{"formula": "anatase-phase TiO2/SiO2 superlattice with (100) interfaces", "case": "period: 1 + 1 cation planes, stress: zero, space group: P21/m", "xc": "PBEsol", "remark": "not checked against measurements", "lowest zone-center optical phonon (24-atom cell, no LO-TO splitting) [cm-1]": 127, "highest zone-center optical phonon (24-atom cell, no LO-TO splitting) [cm-1]": 881}
{"formula": "rutile TiO2 supercell (8 formula units) with 1 Mg substituting for Ti and 2 F for O", "case": "lowest-energy configuration in the search, zero-stress geometry, symmetry C2/m", "xc": "PBEsol", "remark": "not checked against measurements", "lowest zone-center optical phonon (24-atom cell, no LO-TO splitting) [cm-1]": 24, "highest zone-center optical phonon (24-atom cell, no LO-TO splitting) [cm-1]": 796}
{"formula": "perovskite SrTiO3 with 4 Ba for Sr in 8 formula units", "case": "one quasi-random cell, (001) film at +3% biaxial strain, space group Ama2", "xc": "PBEsol", "remark": "not checked against measurements; for one orientation of the dopants", "lowest zone-center optical phonon (40-atom cell, no LO-TO splitting) [cm-1]": 65, "highest zone-center optical phonon (40-atom cell, no LO-TO splitting) [cm-1]": 790}
{"formula": "perovskite cell of 4 SrTiO3 units with 1 of its titanium atoms replaced by hafnium", "case": "biaxially strained (111) film, ε = -2%, space group P1", "xc": "PBEsol", "remark": "not checked against measurements; for one orientation of the dopants", "lowest zone-center optical phonon (20-atom cell, no LO-TO splitting) [cm-1]": 48, "highest zone-center optical phonon (20-atom cell, no LO-TO splitting) [cm-1]": 853}
{"formula": "TiO2 (rutile phase, 8-f.u. supercell, 1 Ti replaced with Hf)", "case": "(101) epi layer, fully strained to RuO2, sp. gr. P-1", "xc": "PBEsol", "remark": "not checked against measurements; for one orientation of the dopants", "lowest zone-center optical phonon (24-atom cell, no LO-TO splitting) [cm-1]": 41, "highest zone-center optical phonon (24-atom cell, no LO-TO splitting) [cm-1]": 841}
{"formula": "a (110) superlattice of perovskite SrTiO3 and BaZrO3", "case": "2 and 2 cation planes in turn, stress-free, space group P2", "xc": "PBEsol", "remark": "not checked against measurements", "lowest zone-center optical phonon (40-atom cell, no LO-TO splitting) [cm-1]": 36, "highest zone-center optical phonon (40-atom cell, no LO-TO splitting) [cm-1]": 809}
{"formula": "TiO2 crystallized in the anatase phase", "case": "(112)-oriented film under 0% biaxial strain, space group I41/amd", "xc": "PBEsol", "remark": "not checked against measurements", "lowest zone-center optical phonon (24-atom cell, no LO-TO splitting) [cm-1]": 70, "highest zone-center optical phonon (24-atom cell, no LO-TO splitting) [cm-1]": 807}
{"formula": "perovskite-phase BaTiO3 with Y occupying 1 of the Ti sites and F occupying 1 of the O sites in 8 formula units", "case": "most stable configuration found, fully relaxed cell, P1 symmetry", "xc": "PBEsol", "remark": "not checked against measurements", "lowest zone-center optical phonon (40-atom cell, no LO-TO splitting) [cm-1]": 84, "highest zone-center optical phonon (40-atom cell, no LO-TO splitting) [cm-1]": 794}
{"formula": "rutile TiO2 supercell of 16 formula units with 1 Ti replaced by Mg and another 1 Mg added interstitially", "case": "most stable configuration found, cell and ions fully relaxed, Cm symmetry", "xc": "PBEsol", "remark": "not checked against measurements; the rutile cell can't hold a distortion that may lower it", "lowest zone-center optical phonon (49-atom cell, no LO-TO splitting) [cm-1]": 84, "highest zone-center optical phonon (49-atom cell, no LO-TO splitting) [cm-1]": 851}
{"formula": "Ruddlesden–Popper (RP) compound Sr5Ti4O13", "case": "(001) film clamped to the lattice of SrMoO3, space group Cmc21", "xc": "PBEsol", "remark": "not checked against measurements", "lowest zone-center optical phonon (44-atom cell, no LO-TO splitting) [cm-1]": 44, "highest zone-center optical phonon (44-atom cell, no LO-TO splitting) [cm-1]": 805}
{"formula": "Be-doped rock-salt MgO (4 Be replacing Mg in 16 formula units)", "case": "one quasi-random arrangement, film strained +2% biaxially in the (111) plane, P1 structure", "xc": "PBEsol", "remark": "not checked against measurements; for one orientation of the dopants", "lowest zone-center optical phonon (32-atom cell, no LO-TO splitting) [cm-1]": 162, "highest zone-center optical phonon (32-atom cell, no LO-TO splitting) [cm-1]": 946}
{"formula": "MgO/BeO superlattice (rock salt, (111) orientation)", "case": "P1 phase, 2/1 stacking of cation planes, no applied stress", "xc": "PBEsol", "remark": "not checked against measurements; the rock-salt cell is probably only metastable; the rock-salt cell is far from its ideal form; functionals give different space groups", "lowest zone-center optical phonon (24-atom cell, no LO-TO splitting) [cm-1]": 101, "highest zone-center optical phonon (24-atom cell, no LO-TO splitting) [cm-1]": 1123}
{"formula": "anatase TiO2 co-doped with 1 Be and 2 Ta on Ti sites per 16 formula units", "case": "most stable configuration found, fully relaxed cell, P1 symmetry", "xc": "PBEsol", "remark": "not checked against measurements", "lowest zone-center optical phonon (48-atom cell, no LO-TO splitting) [cm-1]": 58, "highest zone-center optical phonon (48-atom cell, no LO-TO splitting) [cm-1]": 963}
{"formula": "periodic stack of TiO2 and SiO2 (101) layers sharing one rutile lattice", "case": "P21 phase, 1/3 stacking of cation planes, no applied stress", "xc": "PBEsol", "remark": "not checked against measurements", "lowest zone-center optical phonon (48-atom cell, no LO-TO splitting) [cm-1]": 96, "highest zone-center optical phonon (48-atom cell, no LO-TO splitting) [cm-1]": 922}
{"formula": "MgO/BeO superlattice (rock salt, (111) orientation)", "case": "1 and 1 cation planes in turn, stress-free, space group R32", "xc": "PBEsol", "remark": "not checked against measurements; the rock-salt cell is probably only metastable; the structure is a saddle, not a minimum; a negative frequency is imaginary", "lowest zone-center optical phonon (16-atom cell, no LO-TO splitting) [cm-1]": -260, "highest zone-center optical phonon (16-atom cell, no LO-TO splitting) [cm-1]": 829}
{"formula": "perovskite CaTiO3 with 1 Mg for Ca in 8 formula units", "case": "stress-free, space group Pm", "xc": "PBEsol", "remark": "not checked against measurements", "lowest zone-center optical phonon (40-atom cell, no LO-TO splitting) [cm-1]": 71, "highest zone-center optical phonon (40-atom cell, no LO-TO splitting) [cm-1]": 800}